Compound	Symmetry	Theory	Remark	Computed band gap E$_g$ [eV]	experiment
BeCdSn2P4	I-4, no. 82	HSE06	-	1.59	-
AsCa$_3$I$_3$	I4$_1$32	DD-r2SCANH with spin-orbit coupling	-	3.38	-
Cd$_2$S$_3$Zn	Imm2	r²SCAN	-	1.77	-
Te2O5	P21	HSE06	-	3.17	-
Bi$_2$OSr$_4$	I4mm	HSE06	-	1.44	-
Y3SbO7	Cmcm	evGW0	-	5.78	-
Pr$_3$Rh$_2$Tl$_3$	P$\bar{6}$2m	r²SCAN	4f levels left out	0.00	-
Y3Cu4Si4	Immm	r²SCAN	-	0.00	-
Hf$_3$O$_8$Si	P$\bar{4}$3m	HSE06	-	6.03	-
P$_3$Sr	C2/m	HSE06	-	0.92	-
Cu$_2$S$_3$Si	Cmc2$_1$	HSE06	-	2.39	Cu2S3Si (phase not stated): band gap 2.56 eV
AlCuSe$_4$Zn$_2$	I$\bar{4}$2m	HSE06	-	2.30	-